First-principles data

compound; symmetry; method; net spin moment [μB/atom]
Si16C16HCl; P3m1; r2SCAN; 0.00